Computed values

With PET-MAD-S 1.6 (machine-learned potential), we obtain for NbW3 (space group Pm-3m) (on the lattice of NbIr3) a C11 of 162.5 GPa, a C12 of 397.8 GPa and a C44 of -69.19 GPa.